DFT results

## reconstructed hydroxylated hexagonal La₂O₃(0001) with OH groups after adsorption of 5.0 HF/nm², removal of one surface atom as LaF3(g), 1.20 nm² surface cell
RPBE//r2SCAN+rVV10 results
remark: not checked against measurements; a rebuilt layer, which a real surface needn't reach; an upper bound
removal energy at the easiest site found, with any ligands taken from the surface: 2.32 eV

## isolated neutral B–W diatomic system, lowest-lying state found, taken as positive with the positive pole at W
scalar-relativistic r2SCAN results
μ at 1 Å separation: 0.92 D
μ at 1.1 Å separation: 2.58 D
μ at 1.2 Å separation: 3.17 D
μ at 1.3 Å separation: 2.87 D
μ at 1.4 Å separation: 3.13 D
μ at 1.5 Å separation: 3.24 D